First-principles data

Mo substituting for Ta in TaNb4 (I4/m) (1 in 5) was studied in SG4, where its mean density of states in a window of roughly ±0.4 eV centred on E_F equals 1.372 states/eV per atom.